Calculated properties

Within MACE-MPA-0 (machine-learned potential), HfSH2 (Pmn21) is found to have a mean atomic volume of 11.0 Å3/atom.